Formula & Method & Remark & Calculated insulator gap [eV] \\
\hline
amorphous Si$_{0.6}$Zn$_{0.4}$O$_{1.6}$ on top of GaN & dielectric-dependent PBE0 & a learned potential made the glass & 7.02 \\
amorphous Al$_{2}$Mg$_{2}$O$_{5}$ on top of GaN & dielectric-dependent PBE0 & a learned potential made the glass & 6.59 \\
amorphous Si$_{0.7}$Y$_{0.3}$O$_{1.59}$N$_{0.18}$ on top of GaN & dielectric-dependent PBE0 & a learned potential made the glass & 7.33 \\
amorphous Al$_{0.9}$Mg$_{0.1}$O$_{1.05}$N$_{0.26}$ on top of GaN & dielectric-dependent PBE0 & a learned potential made the glass & 5.93 \\